{"compound": "cubic ordered Cd₀.₇₅Zn₀.₂₅Te", "space_group": "No. 215", "method": "DFT-r2SCAN", "theoretical bandgap energy [eV]": 1.29}
{"compound": "ZnSe", "space_group": "F-43m", "system": "on the lattice of ZnS", "method": "GW (G0W0 from PBE)", "theoretical bandgap energy [eV]": 3.15, "experiment": "unstrained ZnSe (phase not stated): band gap = 2.7 eV (300 K, direct; zincblende and wurtzite not distinguished)"}
{"compound": "PbCl2-type strontium difluoride", "method": "HSE06@PBE", "theoretical bandgap energy [eV]": 9.09}
{"compound": "tetragonal bismuth scandium oxide (BiScO₃)", "space_group": "No. 99", "system": "at 2 GPa", "method": "DFT-HSE06", "theoretical bandgap energy [eV]": 2.24}
{"compound": "BiSbTe3", "space_group": "P21/m", "method": "PBE+D3(BJ)", "remark": "doubtful: the gap is so narrow that the bands may be crossed or inverted", "theoretical bandgap energy [eV]": 0.09}
{"compound": "YTaCu2Si4", "space_group": "P4mm", "system": "+2.4% biaxial strain in the (110) plane", "method": "DFT-PBE", "theoretical bandgap energy [eV]": 0.00}
{"compound": "H2NiO2", "space_group": "P-3m1", "system": "at 2 GPa", "method": "B3LYP", "theoretical bandgap energy [eV]": 4.58, "experiment": "H2NiO2 (P-3m1): optical gap = 3.7 eV (approximate, p-type, discharged electrode material, optical absorption)"}
{"compound": "orthorhombic TaMo₂ReS₈", "space_group": "No. 44", "method": "r²SCAN+rVV10", "theoretical bandgap energy [eV]": 0.70}